Calculated properties

crystal & symmetry & theory & lowest optical phonon at the zone centre (negative if imaginary) [cm⁻¹] \\
\hline
In3GaN3Sb & Pm & PET-OMAD-S (machine-learned potential) & 61.69 \\